DFT results

At the RPBE ΔSCF on r²SCAN+rVV10 geometries level, a surface Ru atom (bonded to O and 9 Ru, and to I of the adsorbate; 1.1 Å below the adsorbate-free surface's top heavy atom; one of 3 alike) beside reacted HI (split into I (on Ru) and H (on Ru)) on Ru(0001), with a quarter layer of O in hcp hollows (2×2) (coverage 0.99 per nm²) (remark: its lab check passed, but had no case like this; other products may be lower) shows a Ru 3d5/2 BE (vs. EF, one-point calibration to experiment) of 280.14 eV and a Ru 3d5/2 binding energy shift relative to the substrate peak of 0.15 eV.

At the HSE06 hybrid DFT level, complex of one oxygen vacancy and 2 fluorine atoms near the a-SiO₂/a-InGaZnO₄ interface (0.7 Å into the amorphous InGaZnO4 from interface 2) (remark: one site in one model; shallow levels aren't counted) shows an only stable charge state within the gap of amorphous InGaZnO₄ of 0.00 e.

At the PBEsol ΔSCF on r²SCAN+rVV10 geometries level, a surface Ti atom (bonded to 5 N, and to Cl of the adsorbate; 0.1 Å below the adsorbate-free surface's top heavy atom; one of 3 alike) beside reacted SiCl4 (split into Cl3Si (on Ti) and Cl (on Ti)) on bare TiN(100) surface (coverage 0.86 per nm²) (remark: its lab check passed, but had no case like this; its calibration, in a metal, may not carry over; other products may be lower) shows a Ti 2p3/2 BE (vs. EF, one-point calibration to experiment) of 454.95 eV.

At the ωB97X-D3(BJ) level, gaseous Mo(CO)3 (name: tricarbonylmolybdenum) shows a central atom–ligand distance d(Mo–C) of 1.908 Å and a ∠C–Mo–C of 86 degrees.

At the PBEsol on HSE06 geometries level, a substitutional B impurity at the C site paired with a substitutional B impurity at the Si site in 4H-silicon carbide (4H polytype, charge -1, spin 1/2, on the hexagonal site of Si and the quasi-cubic site of C, about Cs symmetry, nucleus: C with 4 Si at 1.88 to 1.91 Å, 3.14 Å from the atom with the most spin, mean of 2 alike) shows an isotropic ¹³C hyperfine coupling constant of 7.27 MHz, an anisotropic ¹³C HFC A_aniso (A∥ = A_iso + 2A_aniso) of 3.99 MHz and a site spin magnetisation (Voronoi-cell integration) of 0.037 electrons.

According to r²SCAN + Landauer transport, an interstitial oxygen impurity at the 104° asymmetrical (2 -3 5)/(-1 0 -1) boundary in NiSi (MnP prototype) (site ranked 19 of 156 from the most stable by a learned potential, 0.79 solute atoms per nm²) (remark: this method missed its lab check on pure metals' clean boundaries; may depend on the cell's size; may not be converged) has a ΔRA relative to the clean boundary of 0.11 fΩ m², a resistance-area product of 2.05 fΩ m², a mean electron reflection probability for incidence from the (2 -3 5) grain of 53.4 %, a mean electron reflection probability for incidence from the (-1 0 -1) grain of 56.8 % and an area-normalized Landauer conductance of 0.2693 ×10¹⁵ S/m².

According to r²SCAN-D4//ωB97X-D3(BJ), the gas-phase dissociation RhCp(py) → Rh(py) + Cp (py: pyridine) (remark: not checked against measurements) has a BDE(0 K) of 3.84 eV.

At the HSE06 ΔSCF level, a Y atom (bonded to 7 O at 2.25 to 2.64 Å; 2.8 Å into the amorphous Y2O3 from the interface) in a stack of amorphous Y₂O₃ film on amorphous SiO₂ (remark: atoms' shifts narrowly missed their lab check; one small model of the interface) shows a ΔBE(Y 3d) vs. the amorphous Y₂O₃ interior mean of 0.01 eV.

According to PBEsol on HSE06 geometries, a Si dangling bond (backed by three O) (charge 0; spin moment 1 μB; 4.6 Å into the amorphous SiO2 from the interface at the Si face (0001) of 4H-SiC; nearest its centre are Si at 0.0 Å, O at 1.6 Å and O at 1.6 Å) in a stack of 4H-SiC slab with SiO₂-covered polar surfaces (remark: atoms' shifts narrowly missed their lab check; one small model of the interface) has an initial-state Si 2p XPS shift produced by the defect at a single atomic site 0.0 Å from its center of 0.28 eV, an average initial-state O 1s BE shift due to the defect for 2 atoms 1.6 Å from its center of 0.09 eV, an initial-state O 1s XPS shift produced by the defect at a single atomic site 1.7 Å from its center of 0.08 eV, an initial-state O 1s XPS shift produced by the defect at a single atomic site 2.7 Å from its center of 0.04 eV, an average initial-state Si 2p BE shift due to the defect for 2 atoms 2.8 Å from its center of 0.02 eV and an initial-state Si 2p XPS shift produced by the defect at a single atomic site 3.1 Å from its center of 0.02 eV.

According to rev-vdW-DF2//r²SCAN+rVV10, HfCl4 adsorbed on a full inhibitor layer of 3-hexyne (bound by hexyne + H* → C6H11*; 2.5 per nm²) on amorphous HfO₂ surface bearing 6.7 OH groups per nm² (1.19 nm² cell) (remark: not checked against measurements; one patch of a glass that a learned potential made) has an adsorption energy for molecular (undissociated) adsorption, negative if favorable of -1.07 eV.

At the DFT (PBEsol) level, o-zirconium ruthenium phosphide (r2SCAN structure, axes b < a < c) shows a ballistic conductance per unit area across the (001) plane of 0.472 ×10¹⁵ S/m², a ballistic conductance per unit area across the (100) plane of 0.395 ×10¹⁵ S/m², a ballistic conductance per unit area across the (010) plane of 0.433 ×10¹⁵ S/m², a ballistic conductance per unit area across the (110) plane of 0.400 ×10¹⁵ S/m², a ballistic conductance per unit area across the (101) plane of 0.449 ×10¹⁵ S/m² and a ballistic conductance per unit area across the (011) plane of 0.456 ×10¹⁵ S/m².

According to DFT-LDA, ZrO₂:Cd (Pca2₁, 3.12% cation-site substitution, 1.56% of O sites vacant for charge balance) (stress-free, one quasi-random Zr31CdO63 cell) has an orientationally averaged static dielectric constant, clamped cell of 24.5, an εaa(0) at fixed strain, a being the long axis of 21.2, a constant-strain static dielectric constant, b-axis component of 26.1 and a static dielectric constant along the polar c axis at fixed strain of 26.2.

According to PBE0-D3(BJ)//ωB97X-D3(BJ), the gas-phase dissociation SiMe3(OPh) → SiMe2(OPh) + CH3 (remark: not checked against measurements) has a BDE(0 K) of 3.83 eV.

According to rev-vdW-DF2//PBE0-D3(BJ), the gas-phase reaction cyclo[CH(SiCl3)CHCHCHCH] → Cp + SiCl3 (remark: not checked against measurements) has a reaction enthalpy at 298 K of 288.8 kJ/mol.

According to r²SCAN+rVV10//rev-vdW-DF2, MoF₆(ads) → MoF₅(ads) + F(ads) on hexagonal MoSi₂(10-11) (Si termination) (remark: this method puts whole depositions too far uphill; the surface itself rearranges) has a ΔrE for separately adsorbed species of -0.95 eV.

At the LAK on r²SCAN geometries level, an O atom (of a hydroxyl; neighbours Zn at 2.02 Å (which has 4 O), Zn at 2.11 Å (5 O), Zn at 2.12 Å (4 O); H at 0.968 Å; 0.97 Å from the defect) at interstitial H (charge +1; as a hydroxyl; nearest metals Zn at 2.3 Å, Zn at 2.4 Å, Zn at 2.5 Å, Zn at 2.7 Å and Zn at 2.7 Å) in amorphous Ga-Zn oxide (Ga:Zn = 1:5) (remark: such values missed their lab check; a learned potential made the glass; includes a lasting rearrangement of the glass) shows a ¹⁷O quadrupole coupling C_Q (eQV_zz/h) of -6.70 MHz and an electric-field-gradient (EFG) asymmetry η of 0.50.

At the PBE0-D3(BJ)//ωB97X-D3(BJ) level, the gas-phase dissociation SiCl2(OSiMe3) → SiCl2 + OSiMe3 (remark: not checked against measurements) shows a BDE(0 K) of 3.90 eV.

At the r²SCAN+rVV10 level, ZrO₂:Ba (Pca2₁, 3.12% cation-site substitution, 1.56% of O sites vacant for charge balance) ((001) film at +3% biaxial strain, one quasi-random Zr31BaO63 cell) shows a mean Z* of Ba of 2.83 e, a mean Z* of Zr of 5.35 e and a mean Z* of O of -2.68 e.

According to LAK on r²SCAN geometries, 4H-SiC (P63mc) with As on 6.25% of the Si sites (3.0×10²¹ cm⁻³) (periodic array of neutral dopants, site beside 4 C (quasi-cubic), at the undoped r2SCAN lattice, site symmetry 3m, no spin-orbit coupling) (remark: not checked against measurements; another form is close in energy, and other methods may prefer it) has a penetration of the Fermi level into the conduction band of the impurity-free host with as many electrons in a uniform positive background of 0.541 eV.

According to r²SCAN+rVV10, a free-standing β-Ga₂O₃ (-201) slab (C2/m phase) with 10 cation layers (indexed on a 12.2 × 3.0 × 5.8 Å cell, bare) (remark: this method missed its lab check) has a (d_1,2 − d_bulk)/d_bulk for cation planes numbered from the surface (mean over both sides of the slab) of -26.4 %, a (d_2,3 − d_bulk)/d_bulk for cation planes numbered from the surface (mean over both sides of the slab) of 5.9 %, a (d_3,4 − d_bulk)/d_bulk for cation planes numbered from the surface (mean over both sides of the slab) of 0.3 %, a (d_4,5 − d_bulk)/d_bulk for cation planes numbered from the surface (mean over both sides of the slab) of -0.4 % and a (d_5,6 − d_bulk)/d_bulk for cation planes numbered from the surface (mean over both sides of the slab) of -0.2 %.

At the DFT (PBEsol) level, rutile-structured TiO₂ with Ta-for-Ti and N-for-O substitutions (2 and 2, respectively, per 8-f.u. supercell) (lowest arrangement found, stress-free, space group P1, the ideal rutile cell's axes a ≤ b, single domain at 0 K and fixed strain) (remark: the same calculation in r2SCAN+rVV10 missed its lab check; the cell is polar, so this may be a frozen ferroelectric's response; undoped rutile TiO2 comes out much too soft) shows a mean static dielectric constant ε0 of 168, a static dielectric constant along a of 161, a static dielectric tensor component εbb of 175 and a static εr along c of 168.

At the optB86b-vdW level, a 5-layer MoS₂ slab with the stacking sequence AbA-CaC-AcA-CaC-AbA (sites lettered from the bottom, anions in capitals) (remark: not checked against measurements) shows an interlayer distance between the facing atomic planes of layers 1 and 2 from the bottom of 3.039 Å, an interlayer distance between the facing atomic planes of layers 2 and 3 from the bottom of 3.059 Å, an interlayer distance between the facing atomic planes of layers 3 and 4 from the bottom of 3.059 Å and an interlayer distance between the facing atomic planes of layers 4 and 5 from the bottom of 3.039 Å.

According to transition-state theory on ωB97M-V//PBE0-D3(BJ), the gas-phase reaction Zr(NHtBu)(NMe2)3 → Zr(NH2)(NMe2)3 + Me2C=CH2 (remark: not checked against measurements) has a log10 of the high-pressure-limit rate constant in s⁻¹ at 200 °C of -18.2, a log10 of the high-pressure-limit rate constant in s⁻¹ at 300 °C of -12.7 and a log10 of the high-pressure-limit rate constant in s⁻¹ at 400 °C of -8.8.

According to ωB97M-V//ωB97X-D3(BJ), the gas-phase dissociative electron attachment e⁻ + GeMe2I → GeMeI⁻ + CH3 (remark: not checked against measurements) has a thermodynamic threshold energy at 0 K of 0.45 eV.